Computed values

We ran r²SCAN molecular dynamics on one impact of a neutral 25 eV Cl atom on HfO$_2$($\bar{1}$11) (monoclinic, fluorinated, 18.3 F/nm²) (perpendicular incidence, target point 0.1 Å from the highest Hf, line 0.54 Å from F lying 1.8 Å above the top and 0.10 Å from Hf lying at the top, substrate at 0 K) (remark: one trajectory, not a mean) and found that its kinetic energy of the atoms that stay (at the run's end, after 233 fs) is 5.74 eV, its gain in potential energy (at the run's end, after 233 fs) is 10.75 eV and its energy carried off by the damping that stands for the surrounding solid (at the run's end, after 233 fs) is 3.38 eV.